DFT results

compound  case  functional  remark  isotropic ¹⁷O hyperfine coupling [MHz]  principal ¹⁷O hyperfine value (smallest in size) [MHz]  principal ¹⁷O hyperfine value (middle in size) [MHz]  principal ¹⁷O hyperfine value (largest in size) [MHz]
amorphous Ga-Zn oxide (Ga:Zn = 1:1)  O atom (neighbours Ga at 1.82 Å (which has 3 O), Zn at 1.98 Å (4 O), Zn at 2.02 Å (5 O), Zn at 2.34 Å (5 O); 3.15 Å from the defect) at an O vacancy (charge +1; the missing O was bonded to 2 Ga and 1 Zn; nearest metals Ga at 1.8 Å, Zn at 2.2 Å, Ga at 2.9 Å, Zn at 2.9 Å and Ga at 3.2 Å)  LAK on r²SCAN geometries  not checked against measurements; a learned potential made the glass; this form is never the stable one in HSE06  -46.1  -33.7  -33.9  -70.7
amorphous InGaZnO$_4$ with a low mass density of 5.53 g cm⁻³  O atom (neighbours Ga at 1.84 Å (which has 3 O), Zn at 2.07 Å (4 O), Zn at 2.12 Å (4 O), In at 2.18 Å (6 O); 2.47 Å from the defect) at an O vacancy (charge +1; the missing O was bonded to 2 In, 1 Ga and 1 Zn; nearest metals Ga at 1.7 Å, Zn at 2.0 Å, In at 2.5 Å, In at 2.9 Å and Ga at 3.2 Å)  LAK on r²SCAN geometries  not checked against measurements; a learned potential made the glass; this form is never the stable one in HSE06  -42.5  -31.6  -31.9  -64.0
amorphous In-Ga-Zn-O (In:Ga:Zn = 1:3:6)  O atom (neighbours Zn at 1.93 Å (which has 3 O), Zn at 1.95 Å (4 O), Zn at 2.00 Å (4 O), Zn at 2.00 Å (5 O); 2.51 Å from the defect) at interstitial H (charge 0; as H on metal; nearest metals Zn at 1.7 Å, Zn at 1.7 Å, Ga at 2.8 Å, Zn at 2.8 Å and Zn at 3.1 Å)  LAK on r²SCAN geometries  a learned potential made the glass; the structure isn't a minimum in HSE06; this form is never the stable one in HSE06  -29.4  -12.2  -12.3  -63.8
amorphous In-Ga-Zn oxide (In:Ga:Zn = 1:3:2)  O atom (neighbours Ga at 1.84 Å (which has 4 O), Ga at 1.84 Å (3 O), Zn at 2.09 Å (5 O); 2.59 Å from the defect) at an O vacancy (charge +1; the missing O was bonded to 1 In, 1 Ga and 2 Zn; nearest metals Ga at 1.6 Å, Zn at 1.8 Å, In at 2.6 Å, Zn at 2.8 Å and Ga at 3.4 Å)  LAK on r²SCAN geometries  not checked against measurements; a learned potential made the glass; this form is never the stable one in HSE06  -34.8  -23.1  -23.2  -58.2
amorphous GaZnO_x (Ga/Zn = 5/1)  O atom (neighbours Ga at 1.86 Å (which has 4 O), Ga at 1.89 Å (3 O), Ga at 1.91 Å (5 O); 3.21 Å from the defect) at an O vacancy (charge +1; the missing O was bonded to 3 Ga; nearest metals Ga at 1.6 Å, Ga at 1.7 Å, Ga at 2.6 Å, Ga at 3.3 Å and Ga at 3.4 Å)  HSE06 on r²SCAN geometries  not checked against measurements; a learned potential made the glass; the structure isn't a minimum in HSE06; this form is never the stable one in HSE06  -17.3  -8.3  -8.5  -35.1
amorphous In-Ga-Zn-O (In:Ga:Zn = 4:2:3)  O atom (neighbours Zn at 1.90 Å (which has 4 O), In at 2.12 Å (5 O), In at 2.15 Å (5 O); 2.33 Å from the defect) at interstitial H (charge 0; as H on metal; nearest metals Zn at 1.7 Å, In at 2.4 Å, Zn at 3.0 Å, In at 3.2 Å and Zn at 3.2 Å)  r2SCAN meta-GGA  a learned potential made the glass; the structure isn't a minimum in HSE06; this form is never the stable one in HSE06  -52.0  -26.0  -26.0  -103
amorphous In-Ga-Zn-O (In:Ga:Zn = 2:3:1)  O atom (neighbours Ga at 1.88 Å (which has 4 O), Zn at 2.12 Å (4 O), In at 2.19 Å (5 O), In at 2.25 Å (4 O); 3.18 Å from the defect) at an O vacancy (charge +1; the missing O was bonded to 2 In and 1 Ga; nearest metals In at 2.3 Å, In at 2.4 Å, Ga at 2.9 Å, In at 3.0 Å and Zn at 3.4 Å)  r2SCAN meta-GGA  not checked against measurements; a learned potential made the glass; it may ionize in a larger cell; this form is never the stable one in HSE06  -99.0  -89.0  -89.0  -120
amorphous In-Ga-Zn-O (In:Ga:Zn = 1:2:1)  O atom (neighbours Ga at 1.85 Å (which has 4 O), In at 2.12 Å (6 O), In at 2.13 Å (3 O); 3.08 Å from the defect) at an O vacancy (charge +1; the missing O was bonded to 1 In and 2 Ga; nearest metals In at 1.7 Å, Ga at 2.0 Å, Ga at 2.0 Å, Ga at 3.6 Å and Ga at 3.8 Å)  LAK on r²SCAN geometries  not checked against measurements; a learned potential made the glass; this form is never the stable one in HSE06  -34.1  -24.2  -24.5  -53.7
amorphous Ga-Zn oxide (Ga:Zn = 1:5)  O atom (neighbours Ga at 1.87 Å (which has 3 O), Zn at 1.92 Å (4 O), Zn at 2.06 Å (4 O), Zn at 2.19 Å (4 O); 2.81 Å from the defect) at an O vacancy (charge +1; the missing O was bonded to 2 Ga and 1 Zn; nearest metals Ga at 1.6 Å, Zn at 2.0 Å, Ga at 2.9 Å, Zn at 3.0 Å and Ga at 3.4 Å)  r2SCAN meta-GGA  not checked against measurements; a learned potential made the glass; this form is never the stable one in HSE06  -58.5  -45.4  -45.7  -84.5
amorphous In-Ga-Zn-O (In:Ga:Zn = 1:4:1)  O atom (neighbours Ga at 1.82 Å (which has 3 O), Zn at 1.88 Å (4 O), Zn at 1.94 Å (4 O); 2.67 Å from the defect) at an O vacancy (charge +1; the missing O was bonded to 3 Ga; nearest metals Ga at 1.8 Å, Ga at 2.0 Å, Ga at 2.2 Å, Zn at 2.9 Å and Ga at 2.9 Å)  HSE06 on r²SCAN geometries  not checked against measurements; a learned potential made the glass; it may ionize in a larger cell; this form is never the stable one in HSE06  -60.5  -44.4  -44.8  -92.2
amorphous In-Ga oxide (In:Ga = 3:1)  O atom (neighbours In at 2.07 Å (which has 5 O), In at 2.09 Å (6 O), In at 2.14 Å (5 O); 3.36 Å from the defect) at an O vacancy (charge +1; the missing O was bonded to 1 In and 2 Ga; nearest metals Ga at 1.7 Å, In at 2.1 Å, Ga at 2.1 Å, Ga at 3.2 Å and In at 3.2 Å)  HSE06 on r²SCAN geometries  not checked against measurements; a learned potential made the glass; this form is never the stable one in HSE06  -49.2  -38.1  -38.5  -71.0
amorphous Ga-Zn oxide (Ga:Zn = 1:2)  O atom (neighbours Ga at 1.87 Å (which has 3 O), Zn at 1.94 Å (5 O), Zn at 2.02 Å (4 O), Zn at 2.32 Å (4 O); 2.11 Å from the defect) at an O vacancy holding one H (charge 0; as H on metal; the missing O was bonded to 1 Ga and 2 Zn; nearest metals Zn at 1.4 Å, Zn at 2.0 Å, Ga at 2.6 Å, Ga at 3.2 Å and Zn at 3.5 Å)  r2SCAN meta-GGA  not checked against measurements; a learned potential made the glass; this form is never the stable one in HSE06  -26.1  -12.8  -13.1  -52.3